DFT results

| compound | space group | system | functional | remark | result |
|---|---|---|---|---|---|
| baddeleyite (ZrO<sub>2</sub>) | - | substitutional Ti impurity at the Zr site, charge -1, spin 1/2, about C1 symmetry, nucleus: O with 1 Ti at 2.03 Å and 2 Zr at 2.04 to 2.11 Å, 2.03 Å from the atom with the most spin | HSE06 | - | isotropic ¹⁷O hyperfine coupling a 4.49 MHz; axial ¹⁷O hyperfine coupling b (A∥ = a + 2b) -1.80 MHz; quadrupole coupling eQVzz/h of ¹⁷O -1.12 MHz; field-gradient asymmetry η 0.61; net spin on the atom (in its Voronoi cell) 0.013 electrons; net s spin on the atom (in its PAW sphere) -0.001 electrons |
| alpha-quartz SiO<sub>2</sub> | - | substitutional P impurity at the Si site paired with a substitutional Sn impurity at the Si site, charge 0, spin 1/2, about C1 symmetry, nucleus: O with 1 Si at 1.59 Å and 1 Sn at 1.97 Å, 1.97 Å from the atom with the most spin | r²SCAN on HSE06 geometries | in a test radical the isotropic part was over 25% off the all-electron value | isotropic ¹⁷O hyperfine coupling a -52.2 MHz; axial ¹⁷O hyperfine coupling b (A∥ = a + 2b) -4.25 MHz |
| bixbyite In<sub>2</sub>O<sub>3</sub> | - | substitutional Os impurity at the In site, charge +3, spin 1, on the In site with 6 O at a mean 2.19 Å, about C2 symmetry, nucleus: O with 1 Os at 1.87 Å and 3 In at 2.34 to 2.43 Å, 1.87 Å from the atom with the most spin, mean of 2 alike | r²SCAN on HSE06 geometries | in a test radical the isotropic part was over 25% off the all-electron value | isotropic ¹⁷O hyperfine coupling a -10.7 MHz; axial ¹⁷O hyperfine coupling b (A∥ = a + 2b) 5.46 MHz |
| sapphire (Al<sub>2</sub>O<sub>3</sub>) | - | substitutional Ca impurity at the Al site paired with Cu at an interstitial site, charge +2, spin 1, about C1 symmetry, nucleus: O with 1 Cu at 1.92 Å and 4 Al at 1.93 to 2.13 Å, 1.92 Å from the atom with the most spin | DD-PBE0 on HSE06 geometries | - | isotropic ¹⁷O hyperfine coupling a -20.0 MHz; axial ¹⁷O hyperfine coupling b (A∥ = a + 2b) -14.4 MHz; quadrupole coupling eQVzz/h of ¹⁷O -3.31 MHz; net spin on the atom (in its Voronoi cell) 0.149 electrons |
| wurtzite ZnO | P63mc | Cu on Zn's site next to Ga on Zn's site, charge +1, spin 1/2, about C1 symmetry, nucleus: O with 1 Cu at 1.91 Å and 3 Zn at 1.98 to 1.99 Å, 1.91 Å from the atom with the most spin | DD-PBE0 on HSE06 geometries | - | isotropic ¹⁷O hyperfine coupling a -39.5 MHz; axial ¹⁷O hyperfine coupling b (A∥ = a + 2b) -16.9 MHz; quadrupole coupling eQVzz/h of ¹⁷O -1.87 MHz; net spin on the atom (in its Voronoi cell) 0.095 electrons |
| m-HfO<sub>2</sub> | - | substitutional C impurity at the O site paired with a substitutional W impurity at the Hf site, charge +1, spin 1/2, on the O site with 4 Hf at a mean 2.20 Å, about C1 symmetry, nucleus: O with 3 Hf at 2.15 to 2.27 Å, 1 W at 2.20 Å, 1 C at 2.44 Å and 1 O at 2.44 Å, 2.44 Å from the atom with the most spin | HSE06 | this charge is never the stable one | isotropic ¹⁷O hyperfine coupling a -44.0 MHz; axial ¹⁷O hyperfine coupling b (A∥ = a + 2b) -15.7 MHz; quadrupole coupling eQVzz/h of ¹⁷O -2.84 MHz; field-gradient asymmetry η 0.46; net spin on the atom (in its Voronoi cell) 0.095 electrons; net s spin on the atom (in its PAW sphere) 0.006 electrons |
| HfZrO4 | Pc | N on O's site next to Sc on Hf's site, polar orthorhombic phase, Hf and Zr in alternate (001) planes, charge +3, spin 1/2, on the O site with 2 Hf and 1 Zr at a mean 2.11 Å, about C1 symmetry, nucleus: O with 1 N at 1.34 Å, 1 Sc at 2.14 Å, 1 Zr at 2.37 Å and 1 Hf at 2.85 Å, 1.34 Å from the atom with the most spin | r²SCAN on HSE06 geometries | in a test radical the isotropic part was over 25% off the all-electron value | isotropic ¹⁷O hyperfine coupling a -28.7 MHz; axial ¹⁷O hyperfine coupling b (A∥ = a + 2b) -34.8 MHz |
| cubic Y<sub>2</sub>O<sub>3</sub> | - | substitutional Zn impurity at the Y site, charge -2, spin 1/2, on the Y site with 6 O at a mean 2.28 Å, about C1 symmetry, nucleus: O with 1 Zn at 2.00 Å and 3 Y at 2.24 to 2.29 Å, 2.0 Å from the atom with the most spin | HSE06 | this charge is never the stable one | isotropic ¹⁷O hyperfine coupling a -40.6 MHz; axial ¹⁷O hyperfine coupling b (A∥ = a + 2b) -6.80 MHz; quadrupole coupling eQVzz/h of ¹⁷O -2.55 MHz; field-gradient asymmetry η 0.13; net spin on the atom (in its Voronoi cell) 0.050 electrons; net s spin on the atom (in its PAW sphere) 0.005 electrons |
| rock-salt MgO | - | substitutional B impurity at the Mg site paired with a Mg monovacancy, charge 0, spin 1/2, about Cs symmetry, nucleus: O with 6 Mg at 2.08 to 2.14 Å, 2.93 Å from the atom with the most spin, mean of 2 alike | r²SCAN on HSE06 geometries | HSE06, which gave the structure, may spread the hole too far; in a test radical the isotropic part was over 25% off the all-electron value | isotropic ¹⁷O hyperfine coupling a -3.34 MHz; axial ¹⁷O hyperfine coupling b (A∥ = a + 2b) -5.50 MHz |
| rutile TiO2 | P42/mnm | Pt on Ti's site, charge +1, spin 1/2, about C1 symmetry, nucleus: O with 1 Pt at 1.97 Å and 2 Ti at 1.97 to 1.99 Å, 3.87 Å from the atom with the most spin | HSE06 | - | isotropic ¹⁷O hyperfine coupling a -4.80 MHz; axial ¹⁷O hyperfine coupling b (A∥ = a + 2b) -13.7 MHz; quadrupole coupling eQVzz/h of ¹⁷O -5.88 MHz; field-gradient asymmetry η 0.25; net spin on the atom (in its Voronoi cell) 0.071 electrons; net s spin on the atom (in its PAW sphere) 0.001 electrons |
| alpha-quartz GeO<sub>2</sub> | - | substitutional Al impurity at the Ge site paired with a substitutional F impurity at the O site, charge -1, spin 1/2, about C1 symmetry, nucleus: O with 2 Ge at 1.73 to 1.79 Å, 1.79 Å from the atom with the most spin, the lower in isotropic coupling's size of 2 such | PBEsol on HSE06 geometries | this charge is never the stable one | isotropic ¹⁷O hyperfine coupling a -59.0 MHz; axial ¹⁷O hyperfine coupling b (A∥ = a + 2b) -13.9 MHz; quadrupole coupling eQVzz/h of ¹⁷O -6.98 MHz; net spin on the atom (in its Voronoi cell) 0.088 electrons |
| hexagonal La<sub>2</sub>O<sub>3</sub> | - | substitutional Mn impurity at the La site, charge -1, spin 5/2, about C3v symmetry, nucleus: O with 1 Mn at 2.08 Å and 3 La at 2.41 to 2.48 Å, 2.08 Å from the atom with the most spin, mean of 3 alike | DD-PBE0 on HSE06 geometries | - | isotropic ¹⁷O hyperfine coupling a -4.10 MHz; axial ¹⁷O hyperfine coupling b (A∥ = a + 2b) 0.41 MHz; quadrupole coupling eQVzz/h of ¹⁷O -1.55 MHz; net spin on the atom (in its Voronoi cell) 0.066 electrons |
| β-Ga2O3 | C2/m | Ca on Ga's site next to Sn on Ga's site, charge +1, spin 1/2, on the Ga site with 6 O at a mean 2.00 Å and the Ga site with 6 O at a mean 2.00 Å, about C1 symmetry, nucleus: O with 2 Ga at 1.90 to 2.06 Å and 1 Ca at 2.30 Å, with the most spin | HSE06 | - | isotropic ¹⁷O hyperfine coupling a -55.6 MHz; axial ¹⁷O hyperfine coupling b (A∥ = a + 2b) -125 MHz; quadrupole coupling eQVzz/h of ¹⁷O -14.1 MHz; field-gradient asymmetry η 0.58; net spin on the atom (in its Voronoi cell) 0.844 electrons; net s spin on the atom (in its PAW sphere) 0.013 electrons |
| hafnon (HfSiO<sub>4</sub>) | - | substitutional B impurity at the Si site paired with Si on the Hf site, charge 0, spin 1/2, about C1 symmetry, nucleus: O with 2 Si at 1.67 to 1.86 Å and 1 Hf at 2.24 Å, 2.48 Å from the atom with the most spin | PBEsol on HSE06 geometries | a lower, rearranged state exists | isotropic ¹⁷O hyperfine coupling a -11.0 MHz; axial ¹⁷O hyperfine coupling b (A∥ = a + 2b) -7.98 MHz; quadrupole coupling eQVzz/h of ¹⁷O 4.00 MHz; net spin on the atom (in its Voronoi cell) 0.047 electrons |